Computed values

## TiIr2 (space group Cmmm), (100) surface, 5.8 Å film
DFT (PBEsol) results
WF: 4.96 eV

## monoclinic platinum nickel antimonide (PtNiSb$_4$) (space group No. 10)
PBEsol+DMFT results
maximum dynamically screened moment of a d shell in the paramagnetic state: 0.051 μB
max. instantaneous d moment: 0.987 μB
quasiparticle mass renormalization: 1.063

## rhombohedral strontium manganese fluoride (SrMnF$_6$) (space group No. 166)
hybrid DFT (HSE06) results
calculated widest band gap in the vicinity of the Fermi level: 5.372 eV
calculated energy gap between occupied and unoccupied states: 5.372 eV
highest spin magnetic moment among all atomic sites: 2.650 μB

## cubic cesium rubidium aluminum chloride (Cs$_2$RbAlCl$_6$) (space group No. 225), neutral Cl self-interstitial, 30-atom cell, μ$_i$ = μ$_i$(pure element)
MACE-MPA-0+D3(BJ) (machine-learned potential) results
formation energy E$_f$: 0.26 eV

## trigonal magnesium cadmium mercury telluride (Mg$_2$CdHgTe$_4$) (space group No. 156), (11-20) surface, slab thickness = 6.9 Å
r2SCAN+D3(BJ)+SOC results
remark: doubtful: it includes the strain energy of another functional's geometry
γ$_{surf}$: 0.38 J/m^2

## tetragonal Mg-Ni compound MgNi$_3$ (space group No. 115), Pd at the Ni position (12-fold site), 5.56% Pd-doped
DFT (PBEsol) results
DOS near E$_F$ (about ±0.4 eV): 1.155 states/eV per atom

## rhombohedral Ca-Ag-Al compound Ca$_3$Ag$_2$Al$_7$ (space group No. 166)
optB88-vdW results
remark: doubtful: it includes the strain energy of another functional's geometry
ΔH$_f$: -0.38 eV atom⁻¹

## trigonal MoVSe$_2$Te$_2$ (space group No. 156), Ta at the vanadium position, 1 in every 4 substituted
PET-OMat-S (machine-learned potential) results
remark: doubtful: it includes the strain energy of another functional's geometry
ΔE$_{sub}$: -0.13 eV